Calculated properties

antipolar orthorhombic (Pbca) HfO2 with Si on 6.25% of the cation sites, with the dopants filling adjacent cation planes in turn, normal to the polar phase's c axis, relaxed lattice, Hf30Si2O64 simulation cell / r²SCAN+rVV10 / mean Bader charge of Si 3.30 e / mean Bader charge of Hf 2.73 e / mean Bader charge of O -1.38 e